the dissociation of adsorbed CH$_{3}$CH(CH)NC(CH$_{3}$)NCH(CH)CH$_{3}$ into adsorbed CH$_{3}$CH(C)NC(CH$_{3}$)NCH(CH)CH$_{3}$ and H on Co(0001) was studied in harmonic transition-state theory on rev-vdW-DF2 (remark: this method missed its lab check on barriers), where its log10 of the forward rate constant in s⁻¹ (200 °C) equals 9.0, its log10 of the forward rate constant in s⁻¹ (300 °C) equals 9.8, its log10 of the forward rate constant in s⁻¹ (400 °C) equals 10.3 and its log10 of the backward rate constant in s⁻¹ (300 °C, per site at unit coverages) equals 8.5.
Within harmonic transition-state theory on rev-vdW-DF2, the reaction WO2Cl2* + SiH3* → WO2Cl* + SiH3Cl* on Si-terminated tetragonal WSi2(112) (remark: this method missed its lab check on barriers) is found to have a log10 of the forward rate constant in s⁻¹ (200 °C, per site at unit coverages) of -0.2, a log10 of the forward rate constant in s⁻¹ (300 °C, per site at unit coverages) of 2.0, a log10 of the forward rate constant in s⁻¹ (400 °C, per site at unit coverages) of 3.5 and a log10 of the backward rate constant in s⁻¹ (300 °C, per site at unit coverages) of 5.1.
Within harmonic transition-state theory on optB88-vdW//rev-vdW-DF2, AlH$_{2}$(CH$_{3}$)* → AlH$_{2}$* + CH$_{3}$* on Al-terminated RuAl(100) (remark: the same calculation in rev-vdW-DF2 missed its lab check on barriers) is found to have a log10 of the forward rate constant in s⁻¹ (200 °C) of 0.4, a log10 of the forward rate constant in s⁻¹ (300 °C) of 2.5, a log10 of the forward rate constant in s⁻¹ (400 °C) of 4.0, a log10 of the backward rate constant in s⁻¹ (300 °C, per site at unit coverages) of 5.6 and a log10 of the reaction probability per collision from the gas (300 °C) of 0.0.
Within harmonic transition-state theory on rev-vdW-DF2, the reaction Mo((CH3)3CN)2(N(CH3)2)(NH2)* → Mo((CH3)3CN)2(HN(CH3)2)(NH)* on Mo/N-terminated β-Mo2N(001) (remark: this method missed its lab check on barriers) is found to have a log10 of the forward rate constant in s⁻¹ (200 °C) of -5.9, a log10 of the forward rate constant in s⁻¹ (300 °C) of -2.4, a log10 of the forward rate constant in s⁻¹ (400 °C) of 0.1 and a log10 of the backward rate constant in s⁻¹ (300 °C) of 10.1.
BO* dissociation to B* and O* on the Al-terminated θ-CuAl$_{2}$(001) surface was studied in harmonic transition-state theory on RPBE//rev-vdW-DF2, where its log10 of the forward rate constant in s⁻¹ (200 °C) equals 4.5, its log10 of the forward rate constant in s⁻¹ (300 °C) equals 5.9, its log10 of the forward rate constant in s⁻¹ (400 °C) equals 6.9 and its log10 of the backward rate constant in s⁻¹ (300 °C, per site at unit coverages) equals -0.3.
Within harmonic transition-state theory on RPBE//rev-vdW-DF2, the reaction cyclo[CH(SiH)CHCHCHCH]* → (Cp)* + SiH* on Si-terminated ZrSi2(021) (axes c < a < b) is found to have a log10 of the forward rate constant in s⁻¹ (200 °C) of 11.7, a log10 of the forward rate constant in s⁻¹ (300 °C) of 12.1, a log10 of the forward rate constant in s⁻¹ (400 °C) of 12.5 and a log10 of the backward rate constant in s⁻¹ (300 °C, per site at unit coverages) of 6.6.
Within harmonic transition-state theory on RPBE//rev-vdW-DF2, the decomposition of chemisorbed or physisorbed PH$_{3}$ to surface-bound PH$_{2}$ and H on Al/Rh-terminated RhAl(110) (remark: the saddle is mainly another motion than the bond's breaking) is found to have a log10 of the forward rate constant in s⁻¹ (200 °C) of 9.9, a log10 of the forward rate constant in s⁻¹ (300 °C) of 10.2, a log10 of the forward rate constant in s⁻¹ (400 °C) of 10.4, a log10 of the backward rate constant in s⁻¹ (300 °C, per site at unit coverages) of 6.2 and a log10 of the reaction probability per collision from the gas (300 °C) of 0.0.
Within harmonic transition-state theory on r2SCAN+rVV10//rev-vdW-DF2, Al(N(CH$_{3}$)$_{2}$)2F* → Al(N(CH$_{3}$)$_{2}$)F* + N(CH$_{3}$)$_{2}$* on the Al/Co-terminated CoAl(110) surface (remark: the same calculation in rev-vdW-DF2 missed its lab check on barriers; the barrier may be far too high, as the path may not begin at the reactant's lowest pose; the slab's lower magnetic state isn't used) is found to have a log10 of the forward rate constant in s⁻¹ (200 °C) of 10.0, a log10 of the forward rate constant in s⁻¹ (300 °C) of 10.4, a log10 of the forward rate constant in s⁻¹ (400 °C) of 10.7, a log10 of the backward rate constant in s⁻¹ (300 °C, per site at unit coverages) of 8.7 and a log10 of the reaction probability per collision from the gas (300 °C) of 0.0.
the reaction Ta((CH3)3CN)(N(CH3)2)3* → Ta((CH3)3CN)(N(CH3)2)2* + N(CH3)2* on Al-terminated Al3Ta(110) was studied in harmonic transition-state theory on optB88-vdW//rev-vdW-DF2 (remark: the same calculation in rev-vdW-DF2 missed its lab check on barriers), where its log10 of the forward rate constant in s⁻¹ (200 °C) equals 7.4, its log10 of the forward rate constant in s⁻¹ (300 °C) equals 8.5, its log10 of the forward rate constant in s⁻¹ (400 °C) equals 9.3, its log10 of the backward rate constant in s⁻¹ (300 °C, per site at unit coverages) equals 1.4 and its log10 of the reaction probability per collision from the gas (300 °C) equals 0.0.
Within harmonic transition-state theory on rev-vdW-DF2, the reaction HMe-amd* → Me-amd* + H* on Si-terminated MnP-type RhSi(011) (axes b < a < c) (HMe-amd: N,N'-dimethylacetamidine, Me-amd: N,N'-dimethylacetamidinate) (remark: this method missed its lab check on barriers) is found to have a log10 of the forward rate constant in s⁻¹ (200 °C) of 6.4, a log10 of the forward rate constant in s⁻¹ (300 °C) of 7.4, a log10 of the forward rate constant in s⁻¹ (400 °C) of 8.1, a log10 of the backward rate constant in s⁻¹ (300 °C, per site at unit coverages) of 6.4 and a log10 of the reaction probability per collision from the gas (300 °C) of 0.0.
Within harmonic transition-state theory on r2SCAN+rVV10//rev-vdW-DF2, the dissociation of adsorbed BH$_{2}$F into adsorbed BHF and H on Mo(321) (remark: the same calculation in rev-vdW-DF2 missed its lab check on barriers) is found to have a log10 of the forward rate constant in s⁻¹ (200 °C) of 13.0, a log10 of the forward rate constant in s⁻¹ (300 °C) of 13.1, a log10 of the forward rate constant in s⁻¹ (400 °C) of 13.1, a log10 of the backward rate constant in s⁻¹ (300 °C, per site at unit coverages) of 6.5 and a log10 of the reaction probability per collision from the gas (300 °C) of 0.0.
Within harmonic transition-state theory on optB88-vdW//rev-vdW-DF2, the reaction cyclo[C(CH2CH3)CH(O)CHCHCHCH]* → cyclo[C(CH2CH2)CH(O)CHCHCHCH]* + H* on Ru(10-11) (remark: the same calculation in rev-vdW-DF2 missed its lab check on barriers) is found to have a log10 of the forward rate constant in s⁻¹ (200 °C) of 6.6, a log10 of the forward rate constant in s⁻¹ (300 °C) of 7.6, a log10 of the forward rate constant in s⁻¹ (400 °C) of 8.2 and a log10 of the backward rate constant in s⁻¹ (300 °C, per site at unit coverages) of 5.4.
Within harmonic transition-state theory on r2SCAN+rVV10//rev-vdW-DF2, H atom transfer from adsorbed CH$_{3}$OH to the Si-terminated (112) surface of tetragonal MoSi$_{2}$, leaving CH$_{3}$O* (remark: the same calculation in rev-vdW-DF2 missed its lab check on barriers) is found to have a log10 of the forward rate constant in s⁻¹ (200 °C) of 9.4, a log10 of the forward rate constant in s⁻¹ (300 °C) of 10.0, a log10 of the forward rate constant in s⁻¹ (400 °C) of 10.4, a log10 of the backward rate constant in s⁻¹ (300 °C, per site at unit coverages) of -3.1 and a log10 of the reaction probability per collision from the gas (300 °C) of -0.1.
the reaction H2O2* + Cl* → OOH* + HCl* on Ni(111) was studied in harmonic transition-state theory on optB88-vdW//rev-vdW-DF2 (remark: the same calculation in rev-vdW-DF2 missed its lab check on barriers; only an estimate, as no saddle converged; a reactant or product has no intact minimum), where its log10 of the forward rate constant in s⁻¹ (200 °C, per site at unit coverages) equals 3.4, its log10 of the forward rate constant in s⁻¹ (300 °C, per site at unit coverages) equals 5.0 and its log10 of the forward rate constant in s⁻¹ (400 °C, per site at unit coverages) equals 6.0.
the reaction HCOOH* → HCO* + OH* on Ir(211) was studied in harmonic transition-state theory on optB88-vdW//rev-vdW-DF2 (remark: the same calculation in rev-vdW-DF2 missed its lab check on barriers), where its log10 of the forward rate constant in s⁻¹ (200 °C) equals 7.0, its log10 of the forward rate constant in s⁻¹ (300 °C) equals 7.8, its log10 of the forward rate constant in s⁻¹ (400 °C) equals 8.4, its log10 of the backward rate constant in s⁻¹ (300 °C, per site at unit coverages) equals 0.2 and its log10 of the reaction probability per collision from the gas (300 °C) equals -0.1.
Nb(CH$_{3}$)$_{2}$Cl* → Nb(CH$_{3}$)Cl* + CH$_{3}$* on Si-terminated NbSi$_{2}$(10-12) was studied in harmonic transition-state theory on optB88-vdW//rev-vdW-DF2 (remark: the same calculation in rev-vdW-DF2 missed its lab check on barriers; the surface itself rearranges), where its log10 of the forward rate constant in s⁻¹ (200 °C) equals 8.1, its log10 of the forward rate constant in s⁻¹ (300 °C) equals 9.0 and its log10 of the forward rate constant in s⁻¹ (400 °C) equals 9.5.